trigonal Hg3Se2Te in P-3m1 by RPBE (remark: doubtful) => density of states within about 0.2 eV of the Fermi level 0.474 states/eV per atom
tetragonal CoGe2 (cobalt digermanide) in I4/mmm by RPBE => density of states within about 0.2 eV of the Fermi level 0.641 states/eV per atom, mean Fermi velocity 4.606 10⁵ m/s, energy relative to the Cmce structure 316.4 meV/atom